First-principles data

r2SCAN gives RbTiF₅ (Imma, #74) a net magnetization of 0.00 μB per atom.

r2SCAN+U gives Ag₂NiFeO₄ (C2/m, #12) a net magnetization of 0.00 μB per atom.

r2SCAN gives FeCoP (P4₂/mmc, #131) a net magnetization of 0.00 μB per atom.

r2SCAN+D4 gives yttrium bromide (P6₃/mmc, #194) a net magnetization of 0.00 μB per atom.

r2SCAN+rVV10 predicts that Na2HgS2 (C2/m) has a net magnetization of 0.00 μB per atom.

r2SCAN+rVV10 gives ordered Cs₂CdBr₁.₅Cl₂.₅ (Pm, #6) a net magnetization of 0.00 μB per atom.

r2SCAN predicts that CsBiTa2O7 (Amm2) has a net magnetization of 0.00 μB per atom.

r2SCAN+rVV10 gives K₂ThCl₆ (P2₁/c, #14) a net magnetization of 0.00 μB per atom.